DFT results

HSE run on monoclinic dibarium trisilicate (P2_1, No. 4), Al at the Si position, Wyckoff site 2a, x = 0.47, y = 0.53, z = 0.81 finished: ZPL position for electron capture by a center of charge 0 = 5.09 eV, relaxation energy for electron capture in charge state 0 = 1.56 eV, mean energy of the phonons coupled to electron capture by a center of charge 0 = 61 meV, Huang–Rhys factor (lower bound) for electron capture in the 0 charge state = 25.6, classical barrier for electron capture by multiphonon emission at a center of charge 0 = 1.99 eV, peak emission energy Eem for electron capture at charge 0 (if radiative) = 3.53 eV